Zn2W3O8 (R3m) by r2SCAN → bulk elastic modulus 161 GPa
Al3BC (R3m) by r2SCAN → bulk elastic modulus 150 GPa
Zr2CuIn8 (P4/mmm), no spin by r2SCAN → bulk elastic modulus 77 GPa
bytízite (Cu3SbSe3) by r2SCAN+rVV10 → bulk elastic modulus 61 GPa
RbK2Au3Sb2 (R-3m) by r2SCAN+rVV10 → bulk elastic modulus 25 GPa
o-phosphorus pentoxide by r2SCAN+rVV10 → bulk elastic modulus 50 GPa [experimental value: P2O5 (amorphous): bulk modulus = 24.8 GPa (293 K)]
SrCaCdPb (F-43m) by r2SCAN → bulk elastic modulus 33 GPa
LuCo4P3 (P4/mmm) by r2SCAN → bulk elastic modulus 193 GPa